DFT results

rhombohedral O6 Pb2 Ti1 Zr1 (space group R3m), Pb-site Be, lattice site of multiplicity 3 and Wyckoff letter a, bonded to 9 O, bond lengths averaging 2.77 Å
functional: HSE06
remark: this charge state isn't settled
distance from the Be atom to its nearest neighbour, O (charge +3): 1.62 Å
displacement of the Be atom from the lattice site (charge +3): 1.07 Å
distance from the Be atom to its nearest neighbour, O (charge 0): 1.55 Å
displacement of the Be atom from the lattice site (charge 0): 1.46 Å
distance from the Be atom to its nearest neighbour, O (charge -1): 1.55 Å
displacement of the Be atom from the lattice site (charge -1): 1.45 Å